DFT results

Y₃GaO₆ (#36), under biaxial strain of +2% in the (001) plane, other dimensions fixed
functional: r²SCAN
E_strain: 9.873 meV atom⁻¹
direction-averaged in-plane stress σip (positive for tension): 6.005 GPa

InMnVF₆ (#149), -3.6% uniaxial strain parallel to [112̄0]
functional: MACE-MPA-0 (machine-learned potential)
E_strain: 2.927 meV atom⁻¹
axial stress under uniaxial loading (tensile positive): -1.357 GPa

C4H8N10O8 (P-1), +1.6% biaxial strain in the (010) plane, other dimensions held
functional: r2SCAN+D3(BJ)
E_strain: 0.697 meV atom⁻¹
direction-averaged in-plane stress σip (positive for tension): 0.708 GPa

SrNiCuAu (Pm), -0.5% biaxial strain in the (100) plane
functional: PET-OMat-S (machine-learned potential)
E_strain: 0.343 meV atom⁻¹
direction-averaged in-plane stress σip (positive for tension): -0.508 GPa